Calculated properties

Crystal & Space group & Case & Functional & Remark & Result \\
\hline
bixbyite indium sesquioxide & Ia-3 & Zn(In)–Zn(In) complex & r2SCAN meta-GGA & - & metastable (0/−) charge transition level above the VBM 0.81 eV; metastable (−/2−) charge transition level above the VBM 1.02 eV \\
wurtzite beryllium monoxide & - & B(Be)–B(Be) complex & r2SCAN meta-GGA & the host may rearrange around B_Be–B_Be(-4); B_Be–B_Be(-4) may not be converged & metastable (3−/4−) charge transition level above the VBM 6.90 eV \\
4H-carborundum & - & Si(C)–Ti(Si) complex & r2SCAN meta-GGA & - & metastable (3+/2+) charge transition level above the VBM -0.19 eV; metastable (2+/+) charge transition level above the VBM -0.23 eV \\
zinc-blende indium monophosphide & F-43m & C(P)–C(P) complex & HSE06 hybrid DFT & the host may rearrange around C_P–C_P(0) & metastable (+/0) charge transition level above the VBM 0.68 eV; metastable (+/0) charge transition level below the CBM 0.67 eV \\